Computed values

crystal  symmetry  theory  average imaginary part of the interband relative permittivity (800–2500 nm)
VCr2Mn  Immm  DFT (r2SCAN)  25
Zr₄C₂O  C2/m  DFT (r2SCAN)  22
Co₂MnAl  P4/mmm  DFT (r2SCAN)  27
TiPd₃Sn  Cmcm  DFT (r2SCAN)  26
Mn2GaC MAX phase  P63/mmc  DFT (r2SCAN)  29
Zr12InAl3  P4/mmm  DFT (r2SCAN)  50
Sc₆SiAs₂Te₃  C2/m  DFT (r2SCAN)  4.9
Rh4Zn2SnSi  P4/mmm  DFT (r2SCAN)  19
ScRh₂Ge  Cmcm  DFT (r2SCAN)  23
BaAu9In2  R-3m  DFT (r2SCAN)  47
WCo₇  P-6m2  DFT (r2SCAN)  50
MgTiZn₂  P4/mmm  DFT (r2SCAN)  27
RhPdPt₂  R-3m  DFT (r2SCAN)  71
Hf₂PN  P6₃/mmc  DFT (r2SCAN)  40
Ti₂Al₄C₅  R-3m  DFT (r2SCAN)  11
YPtAl5  P4/mmm  DFT (r2SCAN)  19
Ba₂Pt₄AgBi₃  P-4m2  r²SCAN+rVV10  20
PdCuAg₂  P4/mmm  DFT (r2SCAN)  11
TiTaGeC  P6₃mc  DFT (r2SCAN)  30
Pd₄Ag₃Au₂  C2/m  DFT (r2SCAN)  29
SrRh₂InGe  P4/nmm  DFT (r2SCAN)  37
Ti₅Mn₄Ru  P4/mmm  DFT (r2SCAN)  32
Na₄ZnCr₃O₈  R-3m  r²SCAN+U  0.85
Ca3PdAl3Si2  P-62m  DFT (r2SCAN)  19